DFT results

| crystal | case | functional | remark | base-10 logarithm of the uptake rate on Ru(0001) relative to Ta2O5 at 150 °C | base-10 logarithm of the uptake rate on Ru(0001) relative to Ta2O5 at 250 °C | base-10 logarithm of the uptake rate on Ru(0001) relative to Ta2O5 at 350 °C |
|---|---|---|---|---|---|---|
| bare Ru(0001) as against amorphous Ta2O5 with 4.7 × 10¹⁴ OH/cm² | initial uptake of bis(cyclopentadienyl)ruthenium with no inhibitor, precursor at 10 Pa | transition-state theory on r²SCAN+rVV10 (no better than guessing on published processes) | this method missed its lab check on sticking probabilities; first steps on ideal surfaces, not a film's selectivity; one patch of a glass that a learned potential made; the slab has a lower form; this approach missed its lab check on selectivity; uptake on Ru(0001) may be too high | 13.9 | 11.2 | 9.3 |